1. SrPd$_{4}$Ag (F$\bar{4}$3m, no. 216): rSCAN (remark: doubtful: it includes the strain energy of another functional's geometry) energy of formation -0.34 eV per atom
2. Mg$_{2}$Y$_{3}$Au$_{3}$Zn (Amm2, no. 38), (0 1 0) slab, t$_{film}$ = 13.0 Å: HSE06 (remark: doubtful: it includes the strain energy of another functional's geometry) surface energy 1.33 J/m²
3. Sc$_{2}$ZnVO$_{6}$ (P1, no. 1), F on the O site (site 3 of 6), on 1 of 18 sublattice sites: GW (G₀W₀@r2SCAN) (remark: doubtful) theoretical widest gap near the Fermi level 2.381 eV
4. RbSrSb (P4/nmm, no. 129), Si on the Sb site, on 1 of 8 sublattice sites: PBEsol (remark: doubtful) theoretical widest gap near the Fermi level 0.777 eV
5. Ti2TaZn6 (P6/mmm), (10-10) surface, 6.3 Å film: optPBE-vdW work function 4.86 eV
6. thortveitite-type calcium pyroarsenate: PBEsol volume 14.3 Å³ per atom
7. NpAsS (P4/nmm, no. 129): PBEsol volume 19.2 Å³ per atom
8. CsKZn$_{2}$As$_{2}$ (P$\bar{3}$m1, no. 164), (11$\bar{2}$0) slab, t$_{film}$ = 4.2 Å: PBEsol ionization potential 3.15 eV